With optB86b-vdW on r²SCAN geometries, we obtain for vacancy-assisted Ca migration in cubic ScAl (space group Pm-3m) (starting from Ca on Al's site and a vacancy of Al, whose lowest pair has Ca moved to Sc's site) (remark: the same calculation in r2SCAN missed its lab check; the whole cell distorts, so it may depend on the cell's size; an upper bound) a Q at fixed vacancy concentration of 2.49 eV.

Calculations on vacancy-assisted Ca migration in tetragonal Nb4N3 (space group I4/mmm) (on Nb's site, paired with a vacancy of Nb) with PBEsol on r²SCAN geometries (remark: the same calculation in r2SCAN missed its lab check) yield a Q at fixed vacancy concentration of 3.42 eV.